Simulation summary

Compound & Space group & System & Theory & Calculated VBM–CBM gap [eV] \\
\hline
Ni₄Ca₄Si₃Ge & R3, no. 146 & - & HSE12s & 0.00 \\
TiHf₄Se₈Te₂ & P3m1, no. 156 & - & vdW-DF-cx & 0.00 \\
RuScZr & Pmmm, no. 47 & - & r2SCAN-L & 0.00 \\
9R-barium metasilicate & - & +0.75% (0001) biaxial strain & HSE06 & 5.19 \\
BiCuO₂ & P2₁/m, no. 11 & - & PBE0 & 2.56 \\
CuCs₂F₄ & I4/mmm, no. 139 & - & vdW-DF & 0.00 \\
orthorhombic cesium lead tribromide & - & uniaxial [010] strain of -2.4%, laterally clamped & WC & 2.84 \\
B₅PAs₄ & R3m, no. 160 & - & evGW0@PBEsol & 1.67 \\
Pd₂B & Pnnm, no. 58 & -2.4% uniaxial deformation along [010] & r2SCAN & 0.00 \\
ZnCu₂SiS₃Te & P1, no. 1 & - & evGW0@r2SCAN & 1.44 \\
Cu₂CdBaP₂ & P3̄m1, no. 164 & in the unit cell of BaMgCu₂P₂ & rSCAN & 0.00 \\
InTl₂Br₄Cl & I4mm, no. 107 & - & MVS & 3.65 \\